Calculated properties

Task: estimate the r2SCAN ΔSCF result for a Zn atom (neighbours O at 1.93, 1.97, 1.98 and 2.04 Å; nearest metal Ga at 2.88 Å) in amorphous InGaZnO4 generated with a cooling rate of 270 K/ps (defect-free, quenched sample 5) (remark: not checked against measurements; a learned potential made the glass).
Answer: Zn 2p chemical shift in binding energy, referenced to the average of all Zn sites in the defect-free film 0.55 eV